{"formula": "unsupported 5-cation-layer Hf0.5Zr0.5O2 (-111) slab cleaved from the monoclinic P21/c phase", "case": "alternating Hf/Zr atomic layers, clean surfaces", "xc": "r2SCAN+rVV10", "remark": "not checked against measurements", "surface stress along the 6.73 Å cell edge (tensile positive) [N/m]": 3.76, "surface stress τ transverse to the 6.73 Å unit-cell edge (τ > 0 tensile) [N/m]": 2.26, "absolute value of the shear surface stress τxy with x parallel to the 6.73 Å lattice vector [N/m]": 0.13}